Calculated properties

Calculations on RbLa3Au2O6 [R-3m] with DFT-HSE06 yield a ΔH_f of -2.38 eV/atom.